Formula & Symmetry & Case & Functional & Remark & Result \\
\hline
gaseous CoF(OH)⁺ & - & quintet, cation of: fluoro(hydroxo)cobalt & ωB97X-D3(BJ) & - & zero-point energy 0.395 eV; lowest harmonic wavenumber 76 cm-1; highest harmonic wavenumber 3795 cm-1 \\
SiGe (F-43m) with Sb on 3.12% of the Si sites (7.3×10²⁰ cm⁻³) & - & ordered alloy, periodic array of neutral dopants, at the undoped r2SCAN lattice, no spin-orbit coupling & HSE06 on r2SCAN geometries & this method missed its lab check & computed change in the band gap on doping (between the host-like band edges) -0.033 eV \\
SiCl₂N(C(CH₃)(NCH₃))(CH₃) on the NiSi(111) surface terminated by both Ni and Si & - & - & rev-vdW-DF2 & - & shortest bond from adsorbate N to surface Si 1.78 Å; shortest bond from adsorbate C to surface Si 2.02 Å; shortest bond from adsorbate Si to surface Ni 2.23 Å; shortest bond from adsorbate Si to surface Si 2.73 Å; longest C-N bond length within the adsorbate 1.57 Å; C-C bond length within the adsorbate 1.52 Å \\
am-InGaZnO₄ with a surface OH concentration of 6.9 per nm² & - & surface O atom (bonded to 3 Ga; 4.1 Å below the adsorbate-free surface's top heavy atom) beside intact adsorbed AlCl3, coverage 0.86 per nm² & r2SCAN ΔSCF on r2SCAN+rVV10 geometries & its lab check passed, but had no case like this; one small patch, and a learned potential made the glass; the surface is metastable, as it has a lower form; a bond of the surface opens & core-level O 1s binding energy (from the vacuum level of the adsorbate-free surface, calibrated to one measured line) 535.63 eV; core-level O 1s binding-energy shift (relative to the substrate's own line) 1.08 eV; initial-state part of the O 1s shift (relative to the substrate's own line) 0.93 eV; final-state (screening) part of the O 1s shift (relative to the substrate's own line) 0.15 eV \\
gas-phase dissociative electron attachment e⁻ + GeH3(NMe2) → GeH2(NMe2) + H⁻ & - & - & B2GP-PLYP-D3(BJ)//ωB97X-D3(BJ) & not checked against measurements & thermochemical threshold energy at 0 K 2.77 eV \\
NH₂ over Ru(0001) partly covered by a (2×2) O adlayer of one-quarter monolayer in hcp threefold hollows & - & coverage 0.99 per nm², intact & rev-vdW-DF2 & - & shortest bond from adsorbate N to surface Ru 2.08 Å \\
α-cristobalite SiO2(101) with 4.9 single silanols per nm² & - & reaction O-BCl2* + H2O → O-BCl(OH)* + HCl (co-reactant's ligand exchange; following O-H* + BCl3 → O-BCl2* + HCl; the grafted B is bonded to one O of the surface), 1.63 nm² cell & r2SCAN+rVV10 & - & B-O distance at the transition state (a bond that the reaction forms) 1.42 Å; H-O distance at the transition state (a bond that the reaction forms) 1.07 Å; H-Cl distance at the transition state (a bond that the reaction forms) 1.77 Å; O-H distance at the transition state (a bond that the reaction breaks, shorter of two) 1.07 Å; O-H distance at the transition state (a bond that the reaction breaks, longer of two) 1.41 Å; B-Cl distance at the transition state (a bond that the reaction breaks) 2.35 Å \\
antiparallel WS₂-on-MoS₂ heterobilayer with AbA CbC stacking & - & sites lettered from the bottom, anions in capitals, strained to a common lattice & LDA & not checked against measurements & valence band maximum relative to the vacuum above -5.612 eV; conduction band minimum relative to the vacuum above -4.292 eV \\
InGaZnO₄ (R3m) containing 3.1×10²¹ cm⁻³ of Ge_Zn defects (25% of Zn sites) & - & crystal with Ga and Zn in separate layers, periodic array of neutral dopants, at the undoped r2SCAN lattice, no spin-orbit coupling & HSE06 on r2SCAN geometries & this method missed its lab check & computed change in the band gap (undoped host with as many electrons in jellium) -0.433 eV; rise of the absorption edge (undoped host with as many electrons in jellium) 2.531 eV; optical effective mass (undoped host with as many electrons in jellium) 0.707 m_e; unscreened plasma energy (undoped host with as many electrons in jellium) 3.46 eV \\
gas-phase reaction W(NEtMe)6 + H2O → W(NEtMe)5(OH) + HNEtMe & - & - & ωB97M-V//PBE0-D3(BJ) & not checked against measurements; the barrier from the reactants' complex may be much higher & activation enthalpy at 298 K (one step, from separated reactants) 177.3 kJ/mol; Gibbs energy of activation at 298 K and 1 bar (one step, from separated reactants) 232 kJ/mol; Gibbs energy of activation at 500 K and 1 bar (one step, from separated reactants) 268 kJ/mol; Gibbs energy of activation at 700 K and 1 bar (one step, from separated reactants) 304 kJ/mol \\
Si₂₈B₆P₄O₇₅ model of BPSG with three B and two P for every 14 Si & - & reaction P=O + NH3 → P(NH2)-OH of one molecule with one P=O bond, at one 1.45 Å bond picked as typical, with the attacked P bonded to O at 1.45, O at 1.56, O at 1.57 and O at 1.58 Å, and the double bond's O to 1 P & PBE0-D3(BJ) on r2SCAN+rVV10 geometries & barely checked against measurements; the glass is a bond-switching model; probably about 0.2 eV too low, to judge by coupled cluster on molecules & transition-state energy (relative to the free gas and the empty glass) 1.34 eV; activation barrier (from the molecule's lowest state beside the bond) 1.71 eV \\
bare Mo(110) surface & - & C atom (in C8H10O2Ru; bonded to 3 H and C; one of 2 alike) of reacted tricarbonyl(2,3-dimethylbutadiene)ruthenium (split into C8H10O2Ru (on Mo) and CO (on Mo)), coverage 0.89 per nm² & r2SCAN ΔSCF on r2SCAN+rVV10 geometries & not checked against measurements; other products may be lower & initial-state part of the C 1s shift (relative to C bonded to 3 H and C in gaseous Ru(dmbd)(CO)3, after adding the adsorbate-free surface's work function) 0.23 eV \\
perovskite SrTiO3 with 1 La for Sr and 1 Al for Ti in 4 formula units & - & lowest arrangement found, (110) film at -2% biaxial strain, space group Pm & r2SCAN+rVV10 & not checked against measurements; for one orientation of the dopants; its symmetry isn't settled & mean bond length of Al 1.907 Å; shortest bond of Al 1.886 Å; effective coordination number of Al 6; largest displacement of Al from its ideal site 0.00 Å; largest displacement of O from its ideal site 0.25 Å \\
gas-phase dissociation BMeEt → BEt + CH3 & - & - & B2GP-PLYP-D3(BJ)//ωB97X-D3(BJ) & not checked against measurements & bond dissociation energy at 0 K 3.28 eV \\
hexagonal Co & P6₃/mmc & unsupported nanowire of diameter 0.46 nm with its axis along [2-1-10], made, 4 atoms per repeat & r2SCAN on rescaled PBEsol geometries & this method missed its lab check on elements' work functions & work function 4.15 eV \\
amorphous HfO₂ film surface with an areal OH density of 6.7/nm² & - & methoxo(methyl)bis(methylcyclopentadienyl)hafnium adsorbed on a full inhibitor layer of acetylacetone (enol) (bound by Hacac + OH* → C5H7O2* + H2O; 3.3 per nm²), 1.19 nm² cell, gas at 10 Pa & transition-state theory on HSE06-D3(BJ)//r2SCAN+rVV10 & not checked against measurements; one patch of a glass that a learned potential made; with estimated vibrations & log10 of the equilibrium fractional coverage by the intact molecule, ignoring reactions (250 °C) -7.9 \\
gas-phase dissociation ZrCpCl2⁺ → ZrCl2 + Cp⁺ & - & - & ωB97M-V//ωB97X-D3(BJ) & not checked against measurements & dissociation energy at 0 K 6.20 eV \\
GaN (P63mc) with Ge on 2.78% of the Ga sites (1.2×10²¹ cm⁻³) & - & periodic array of neutral dopants, at the undoped r2SCAN lattice, no spin-orbit coupling & TASK on r2SCAN geometries & the same calculation in HSE06 missed its lab check & computed change in the band gap on doping (between the host-like band edges) -0.093 eV \\
bare TiN(100) substrate compared with an amorphous Si₃N₄ substrate exposing 4.3 NH₂ and 4.3 NH sites per nm² & - & initial uptake of tricarbonyl(trimethylenemethane)ruthenium after the inhibitor trimethoxy(propyl)silane (100 Pa; a full layer wherever it stays), precursor at 10 Pa & transition-state theory on r2SCAN+rVV10 (no better than guessing on published processes) & this method missed its lab check on sticking probabilities; first steps on ideal surfaces, not a film's selectivity; one patch of a glass that a learned potential made; the limits are for a further step that takes 1 s or no time; the slab has a lower form; this approach missed its lab check on selectivity & lower limit of log10 of the uptake rate on TiN(100) over that on Si3N4 (150 °C) -10.4; lower limit of log10 of the uptake rate on TiN(100) over that on Si3N4 (250 °C) 5.3; lower limit of log10 of the uptake rate on TiN(100) over that on Si3N4 (350 °C) 2.3; upper limit of log10 of the uptake rate on TiN(100) over that on Si3N4 (150 °C) 6.5; upper limit of log10 of the uptake rate on TiN(100) over that on Si3N4 (250 °C) 13.8; upper limit of log10 of the uptake rate on TiN(100) over that on Si3N4 (350 °C) 12.1 \\
gas-phase reaction LuEt3 → LuHEt2 + C2H4 & - & - & transition-state theory on ωB97M(2)//PBE0-D3(BJ) & not checked against measurements; the saddle lies below the separated products & log10 of the high-pressure rate constant in s⁻¹ (200 °C) 3.8; log10 of the high-pressure rate constant in s⁻¹ (300 °C) 5.4; log10 of the high-pressure rate constant in s⁻¹ (400 °C) 6.5 \\
MoOCl₄ on fluorinated α-Al₂O₃(0001) with 15.3 bridging F/nm² & - & coverage 0.73 per nm², intact & r2SCAN+rVV10 & - & net Bader charge on the adsorbate 0.03 e; vacuum level shift on adsorption 0.08 eV \\
CH₃CH₂CH₂CH₃* → CH₃CH₂CH₂CH₂* + H* on Ir(111) & - & - & optB88-vdW//rev-vdW-DF2 & the same calculation in rev-vdW-DF2 missed its lab check & activation barrier from the adsorbed reactant 0.70 eV; energy of the transition state relative to the gas-phase reactant 0.08 eV \\
Si & - & nearest-neighbor C_Si–In_Si pair, charge -1, C3v symmetry & r²SCAN & - & mean distance from C to 3 Si neighbours (for the defect's C, 64-site cell, one k-point) 1.957 Å; net spin moment 0 μB \\
a free-standing (001) film of 6 cation layers cut from anatase (I41/amd) TiO2 & - & bare & r2SCAN on r2SCAN+rVV10 geometries & not checked against measurements & surface energy (mean of both faces) 1.18 J/m2; magnitude of the difference between its faces' vacuum levels 0.00 eV \\